DFT results

r2SCAN gives BaCu2GeSe4 (I222) (+1.5% biaxial strain in the (001) plane) an energy relative to the unstrained cell of 2.558 meV/atom and a mean in-plane stress, positive in tension of 1.032 GPa.